compound  symmetry  method  remark  lowest optical phonon at the zone centre (negative if imaginary) [cm⁻¹]
gallium monochloride (GaCl)  C2/m  MACE-MPA-0+D3(BJ) (machine-learned potential)  doubtful: it relaxed to a cell whose proportions differ from the given one's by over 8%  74.80